First-principles data

Within r2SCAN, rhombohedral KYIn2Cl6 (R3) (R3 order with 40% unlike pairs) (remark: doubtful: a label or description may not fit the structure that was computed) is found to have a relative energy vs. the R3 ordering with 100% heteroatomic pairs of 6.976 meV/atom. Within WC, ZrCoPtAl (F-43m) (on the lattice of TiCoPtAl) is found to have a DOS within ~0.2 eV of EF of 0.838 states/eV per atom, an average vF of 2.958 10⁵ m/s, a DOS spin polarization near EF of -21.71 % and a max. atomic spin moment ms of 0.858 μB.